At the PET-OMAD-S (machine-learned potential) level, InAlS3 (R3c) (+4.5% shear strain between [11-20] and [0001]) shows an E$_{strain}$ of 3.906 meV per atom and a stress in shear of 1.412 GPa.
According to GFN1-xTB (tight binding), CuPt-ordered Ga$_{0.5}$Al$_{0.5}$As (+3.6% axial strain in the [0001] direction) has an E$_{strain}$ of 8.424 meV per atom and a σ (uniaxial, tension positive) of 3.263 GPa.
According to MACE-MPA-0 (machine-learned potential), GaAlO3 (R3m) (-2% biaxial strain in the (0001) plane) has an E$_{strain}$ of 12.29 meV per atom and a ⟨σ$_{∥}$⟩ (tension positive) of -9.918 GPa.
According to DFT-PBEsol, AgCu$_{7}$O$_{4}$ (P2/m) (under biaxial strain of +1.5% in the (010) plane) has an E$_{strain}$ of 1.340 meV per atom and a ⟨σ$_{∥}$⟩ (tension positive) of 1.179 GPa.
At the PET-MAD-S 1.6 (machine-learned potential) level, Ta$_{2}$PbSiGe$_{4}$ (P$\bar{4}$2m) (under biaxial strain of +1% in the (001) plane) shows an E$_{strain}$ of 0.715 meV per atom and a ⟨σ$_{∥}$⟩ (tension positive) of 0.416 GPa.
According to PET-OMat-S (machine-learned potential), Fe8Co7Ni (P4/mmm) (-3% biaxial strain in the (001) plane) has an E$_{strain}$ of 6.561 meV per atom and a ⟨σ$_{∥}$⟩ (tension positive) of -2.872 GPa.
At the rev-vdW-DF2 level, MoSeTe (P3m1) (under +4.5% shear between [11$\bar{2}$0] and [0001]) shows an E$_{strain}$ of 2.426 meV per atom and a stress in shear of 0.623 GPa.
At the MACE-MPA-0 (machine-learned potential) level, rock-salt calcium selenide (Fm$\bar{3}$m) (under +2.25% shear between [001] and [110]) shows an E$_{strain}$ of 1.189 meV per atom and a stress in shear of 0.635 GPa.
According to MACE-MPA-0 (machine-learned potential), Hf$_{2}$Ge (I4/mcm) (biaxially strained by +2% in the (001) plane, cell otherwise fixed) has an E$_{strain}$ of 15.50 meV per atom and a ⟨σ$_{∥}$⟩ (tension positive) of 6.107 GPa.
At the Stillinger-Weber (force field) level, ordered Cd$_{0.5}$Hg$_{0.5}$Se$_{0.25}$S$_{0.25}$Te$_{0.5}$ (Pmm2) (under biaxial strain of -2.25% in the (010) plane) shows an E$_{strain}$ of 7.182 meV per atom and a ⟨σ$_{∥}$⟩ (tension positive) of -1.721 GPa.
At the DFT-PBEsol level, Cs4NaLiSb2Cl12 (I4/mmm) (-1% uniaxial strain along [001]) shows an E$_{strain}$ of 0.513 meV per atom and a σ (uniaxial, tension positive) of -0.550 GPa.
According to PET-MAD-S 1.6 (machine-learned potential), W$_{2}$MoSi$_{6}$ (C222) (under biaxial strain of +1.6% in the (100) plane) has an E$_{strain}$ of 8.863 meV per atom and a ⟨σ$_{∥}$⟩ (tension positive) of 6.699 GPa.